compound  space group  system  functional  remark  result
clean AlN(101̄0)  -  ordered monolayer of the amine C8H19N (R-NH2 → RNH2*, R = octyl), coverage 3.24 molecules nm⁻², 1 per surface cell  rev-vdW-DF2  not checked against measurements; protons moved, so the layer isn't quite the equation's product  reaction energy per molecule (from the uncoated surface and the gas, negative if favourable) -3.09 eV; reaction energy per area (from the uncoated surface and the gas, negative if favourable) -10.0 eV/nm²
clean GaSb(110)  -  etch step *GaBr + HBr(g) → *GaBr-Br + H (on 1 Sb), where Br is shared with Ga (HBr splitting its H-Br bond; once the site has reacted with 1 HBr), computational cell spanning 1.58 nm² in the surface plane  rev-vdW-DF2//r²SCAN+rVV10  not checked against measurements  reaction energy (from the separated reactants to the product) -0.42 eV
fluorinated α-Al₂O₃(0001) with 15.3 F/nm²  -  reaction Al(CF3COO)* + F* + CF3COOH(g) → Al(CF3COO)2* + HF(g) at a top Al atom (originally bonded to 3 O and 3 F), simulation cell with a 1.37 nm² cross-section parallel to the surface  ωB97M-V//r²SCAN+rVV10  not checked against measurements; a state may be metastable  reaction energy of the ligand's uptake 0.84 eV
bare W(110)  -  band of the antisymmetric N-C stretch of CH3 bonded to N (mixed with the rock of CH3 bonded to N; the lower in wavenumber of 2 such; one mode per cell) at the reacting site after the step SiMe3(NMe2) → SiMe3* + NMe2*, 1.1 nm² cell  PBEsol  such values missed their lab check in r2SCAN+rVV10; the product may have lower forms  harmonic wavenumber 988 cm-1
RhAl  Pm3̄m  vacancy-mediated migration of K, Rh-substitutional, in a pair with V_Rh, rich limits at Δμi = 0 or zero vacancy formation energy, whichever is reached first, without other compounds  RPBE on r²SCAN geometries  the same calculation in r2SCAN missed its lab check; may not be converged with the cell's size; an upper bound; diffusion in real samples may be far faster  activation energy of diffusion with equilibrium vacancies (Rh-rich) 4.31 eV; activation energy of diffusion with equilibrium vacancies (Al-rich) 2.72 eV
amorphous Ga-Zn-O with Ga:Zn = 2:1  -  O atom (bonded to 1 Ga and 2 Zn; 3.42 Å from the defect) at an O vacancy (charge +2; the missing O was bonded to 2 Ga and 1 Zn; nearest metals Zn at 1.9 Å, Ga at 2.5 Å, Ga at 2.8 Å, Ga at 2.8 Å and Ga at 3.2 Å)  r²SCAN  such values missed their lab check; a learned potential made the glass; the sign means little, as η is near 1  quadrupole coupling C_Q of ¹⁷O 5.04 MHz; field-gradient asymmetry η 0.94
bixbyite In2O3  Ia-3  Au on In's site, charge +1, spin 1/2, on the In site with 6 O at a mean 2.18 Å, about Ci symmetry, nucleus: In with 6 O at 2.12 to 2.27 Å, 3.38 Å from the atom with the most spin, mean of 2 alike  PBEsol on HSE06 geometries  this charge is never the stable one  net spin on the atom (in its Voronoi cell) 0.000 electrons
MgZn₇Se₈  F4̄3m  Ta incorporated on the Zn sublattice, alloy with ordered site occupancy, 4b crystallographic site with 4 adjacent selenium atoms, 2.47 Å away on average  r²SCAN with HSE06 band edges  -  zero phonon line (electron capture at charge +2) 1.56 eV; relaxation energy (electron capture at charge +2) 0.26 eV; mean phonon energy (electron capture at charge +2) 23 meV; lower bound on the Huang Rhys factor (electron capture at charge +2) 11.2; classical barrier to nonradiative capture (electron capture at charge +2) 1.66 eV; emission width at 300 K (electron capture at charge +2) 0.28 eV
tetragonal (P42/nmc) ZrO2 with Ca on 3.12% of the cation sites and Nb on 6.25% of the cation sites  -  stress-free, one quasi-random Zr29Nb2CaO64 cell  PBEsol  the same calculation in r2SCAN+rVV10 missed its lab check  energy relative to the polar Pca21 phase 9.3 meV per formula unit
otherwise H-covered Si(001)-2×1 with a top layer of Ge  -  band of the symmetric Si-H stretch of SiH2 bonded to two Ge (one mode per cell) at the reacting site before the step SiH2* → Si* + H2(g) (bridging the two atoms of one dimer (Ge and Ge)), cell covering 2.4 square nanometres  PBEsol  -  mean length of the stretching bonds 1.499 Å
adsorbed cyclo[C(CH₂CH₃)(SiI)CHCHCHCH] on Ni–Si-terminated NiSi(010) (lattice setting b < a < c)  -  -  optB88-vdW//rev-vdW-DF2  the same calculation in rev-vdW-DF2 missed its lab check; some starts fell apart, so it may be short-lived  formation energy (against CH4(g), SiH4(g), HI(g) and H2(g)) 3.78 eV
reactant complex of the gas-phase abstraction Cu(P(CH3)3)(acac) + NH2 → Cu(P(CH2)(CH3)2)(acac) + NH3  -  doublet; acac: acetylacetonate  PW6B95-D3(BJ)//ωB97X-D3(BJ)  not checked against measurements  enthalpy at 298 K relative to the separated reactants -109.5 kJ/mol
gaseous CF2C(OH)CHC(CF3)OH  -  N₂ bath gas at 100 Pa, reactant at 10 Pa  unimolecular rate theory on PBE0-D3(BJ)  the same calculation in ωB97M-V missed its lab check on main-group rates; faster routes may be missing  log10 of the total one-step unimolecular decomposition rate in s⁻¹ (100 °C) -12.8; log10 of the total one-step unimolecular decomposition rate in s⁻¹ (200 °C) -7.2; log10 of the total one-step unimolecular decomposition rate in s⁻¹ (300 °C) -3.6; log10 of the total one-step unimolecular decomposition rate in s⁻¹ (400 °C) -1.0; temperature at which the total one-step unimolecular decomposition rate reaches 0.01 s⁻¹ 360 °C
HfSiO4  I41/amd  P on Si's site next to Ti on Hf's site, charge -2, spin 1/2, about C1 symmetry, nucleus: O with 1 P at 1.56 Å and 1 Hf at 2.07 Å, 2.75 Å from the atom with the most spin  HSE06  -  principal ¹⁷O hyperfine value (smallest in size) -8.00 MHz; principal ¹⁷O hyperfine value (middle in size) -8.07 MHz; principal ¹⁷O hyperfine value (largest in size) -14.9 MHz; core-polarization part of the isotropic ¹⁷O hyperfine coupling 1.40 MHz
B on Si's site with added H near the interface of pseudomorphic Si0.75Ge0.25 on Si(001)  -  depth in Si = 0.7 Å, relative to interface 1  HISS  one site in one model; not checked against measurements  binding energy (positive if bound) relative to a free H atom (Fermi level at the VBM of Si0.75Ge0.25) 2.29 eV; binding energy (positive if bound) relative to a free H atom (Fermi level at mid-gap of Si0.75Ge0.25) 1.70 eV; binding energy (positive if bound) relative to a free H atom (Fermi level at the CBM of Si0.75Ge0.25) 1.11 eV
amorphous 2:1:3 indium-gallium-zinc oxide  -  O atom (bonded to 1 In and 2 Zn; to 2 In and 2 Zn without the defect; 3.11 Å from the defect) at an O vacancy with two H 3.6 and 3.9 Å away (charge +2; as one H on metal and a hydroxyl; the missing O was bonded to 1 In and 3 Zn; the metals nearest to the vacant site are Zn at 1.7 Å, Zn at 2.2 Å, Zn at 2.2 Å, In at 2.5 Å and Zn at 3.0 Å)  HSE06 on r²SCAN geometries  such values missed their lab check; a learned potential made the glass  quadrupole coupling C_Q of ¹⁷O -3.95 MHz